Task: estimate the GGA-PBEsol result for a neutral aluminum self-interstitial in Y3Ir2NiAl3 (No. 157) (27-atom cell, from the pure elements).
Answer: defect formation energy 2.3 eV

Task: estimate the GGA-PBEsol result for the Pb3SSe2 (010) surface (No. 15) (19.2 Å film).
Answer: surface energy σ 0.5 J m⁻²

Task: estimate the EAM (force field) result for Ti5Au2Al (I4/mmm) (remark: without LO-TO splitting).
Answer: highest optical phonon frequency at Γ 266 cm⁻¹

Task: estimate the PET-MAD-S 1.6 (machine-learned potential) result for an aluminum-on-germanium substitution in Sc2GeTe4 (No. 12) (1 in 5).
Answer: energy of substitution -0.7 eV

Q: What does HSE give for a carbon-on-oxygen substitution in SrCu7O12 (No. 204) (1 in 24) (remark: doubtful: the cells may differ in a second way, such as a distortion that only some of them made, so their differences needn't come from the stated change)?
A: The density of states within about 0.4 eV of the Fermi energy is 0.146 states/eV per atom.

Q: What does OFR2 give for the HfTiNbSn (110) surface (No. 99) (12.3 Å film)?
A: The density of states within about 0.2 eV of the Fermi energy is 0.992 states/eV per atom.

Task: estimate the HSE06+D3(BJ) result for In8Te2Se3S3 (No. 8).
Answer: conduction-band effective mass 0.14 m_0

Q: What does mBEEF give for neutral hydrogen at an interstitial site in AlB6N7 (No. 5) (56-atom cell, from the pure elements) (remark: doubtful: it includes the strain energy of another functional's geometry)?
A: The defect formation energy is 4.5 eV.

Task: estimate the MS1 result for a thin film exposing the (110) face of Cu8Sb (about 11 Å thick, with Au for the outermost Cu).
Answer: work function φ 5.4 eV

Task: estimate the GGA-PBEsol result for WTiO4 (P21212).
Answer: cell volume per atom 11 Å3/atom

Q: What does HSE give for Cs3RbCd2Pb2 (No. 6)?
A: The Cs–neighbour distance averaged over the 15 closest atoms is 4.373 Å and the Rb–neighbour distance averaged over the 15 closest atoms is 4.376 Å.

Q: What does HSEsol give for the Hf2AlN MAX phase (11-20) surface (No. 194) (7.9 Å film) (remark: doubtful: it includes the strain energy of another functional's geometry)?
A: The surface energy σ is 2.3 J m⁻².